First-principles data

At the PBEsol+DMFT level, Ni<sub>5</sub>GaP (space group No. 123) (on the lattice of Pd5GaP) shows a largest paramagnetic-state d-shell local moment at long times of 0.197 μB, a largest instantaneous d-shell magnetic moment of 1.031 μB and a quasiparticle mass renormalization of 1.763.
According to r2SCAN+rVV10, C12H12Cl4N2Pt (space group P-1) (remark: doubtful) has a direction-averaged hole mass m<sub>h</sub> (harmonic mean) of 3.560 m₀.
According to r2SCAN+D3(BJ), InAl<sub>2</sub>B<sub>5</sub>N<sub>8</sub> (space group No. 156) (on the lattice of GaAl2B5N8) has an electronic density of states near the Fermi level (within about 0.4 eV) of 0.194 states/eV per atom.
According to r2SCAN, Mn<sub>3</sub>N (space group No. 182) has an electronic density of states near the Fermi level (within about 0.2 eV) of 0.365 states/eV per atom, a DOS spin polarization near E<sub>F</sub> of 15.85 % and a highest spin moment of any atom of 3.113 μB.
According to rev-vdW-DF2, PtTiNb<sub>2</sub>S<sub>8</sub> (space group No. 156) (at 3 GPa) has an electronic density of states near the Fermi level (within about 0.4 eV) of 0.387 states/eV per atom.
According to HSE06, K2CdSnI6 (space group R3) (+2% biaxial strain in the (0001) plane, other dimensions held) has a calculated energy gap of 2.0 eV.
According to PBEsol, TaNbN<sub>2</sub> (space group No. 164) has an electronic density of states near the Fermi level (within about 0.4 eV) of 0.269 states/eV per atom.
According to LDA, Sr<sub>3</sub>Mg<sub>2</sub>Ag<sub>2</sub>Bi<sub>4</sub> (space group No. 164) has a calculated energy gap of 0.0 eV.
At the HSE06 level, MnV2B4 (space group Immm) (on the lattice of MnFe2B4) shows a net magnetic moment μ of 0.4 μB/atom.
According to PET-OMat-S (machine-learned potential), Gd<sub>3</sub>S<sub>2</sub>F<sub>4</sub> (space group No. 139) (+3% uniaxial strain along [001]) has a volume per atom of 17 Å³/atom.
At the PBEsol level, Ca<sub>2</sub>Sr<sub>2</sub>SiGe (space group No. 115) shows a lowest Γ-point phonon frequency excluding acoustic modes (imaginary reported as negative) of 52.66 1/cm.
At the MACE-MPA-0 (machine-learned potential) level, LuScSi (space group No. 139) (remark: without LO-TO splitting) shows a highest Γ-point phonon frequency of 264 1/cm.